At the HSE06 hybrid DFT level, the (010) surface of Hf2CoAu in P21/m (6.2 Å film) shows a density of states within about 0.2 eV of the Fermi energy of 0.595 states/eV per atom.
At the HISS level, a freestanding sheet of TaSn3S6Se2 in Pm, monoclinic (1L nanosheet) shows a density of states within about 0.2 eV of the Fermi energy of 0.118 states/eV per atom.
According to r²SCAN+rVV10, the AuNiBi2(10-10) surface in P-3m1, trigonal (3.8 Å slab) has a density of states within about 0.2 eV of the Fermi energy of 0.217 states/eV per atom.
At the r2SCAN meta-GGA level, a thin (110)-oriented layer of HfTi2Se (thickness ≈ 10 Å, indices referred to the ordered cell, Mo substituted for the outermost Ti) shows a density of states within about 0.2 eV of the Fermi energy of 0.716 states/eV per atom.
According to WC, TiMoN in I41md has a density of states within about 0.2 eV of the Fermi energy of 0.772 states/eV per atom.
According to r²SCAN+SOC, BaSrCu2Si2 in P-3m1 has a density of states within about 0.2 eV of the Fermi energy of 0.655 states/eV per atom.
According to DFT (PBEsol), Sr2CuO2ClBr in I4mm, tetragonal has a density of states within about 0.2 eV of the Fermi energy of 0.124 states/eV per atom, an isotropic shear modulus μ (Hill approximation) of 31.71 GPa, an aggregate Young's modulus Y (VRH) of 77.68 GPa, an elastic constant C11 of 143.3 GPa, an elastic constant C12 of 61.67 GPa and an elastic constant C13 of 25.82 GPa.
At the vdW-DF2 level, Np2Pt2In in P4/mbm, tetragonal (remark: not the ground state) shows a density of states within about 0.2 eV of the Fermi energy of 1.460 states/eV per atom, a spin polarization P close to the Fermi level of 59.08 % and a largest atomic spin magnetic moment of 3.550 μB.
At the r2SCAN meta-GGA level, the Au2Ag3(0001) surface in R-3m, rhombohedral (11.8 Å slab) shows a density of states within about 0.2 eV of the Fermi energy of 0.273 states/eV per atom.
According to r²SCAN+SOC, the PtSbAs(110) surface in P21/c, monoclinic (8.8 Å slab) has a density of states within about 0.2 eV of the Fermi energy of 0.335 states/eV per atom.
At the r2SCAN meta-GGA level, the Rh3Co7(110) surface in Amm2, orthorhombic (5.8 Å slab) shows a density of states within about 0.2 eV of the Fermi energy of 0.650 states/eV per atom, a spin polarization P close to the Fermi level of -54.78 % and a largest atomic spin magnetic moment of 2.195 μB.
According to HSE06 hybrid DFT, the Au6In2Sn(100) surface in C2/m, monoclinic (4.3 Å slab) has a density of states within about 0.2 eV of the Fermi energy of 0.295 states/eV per atom.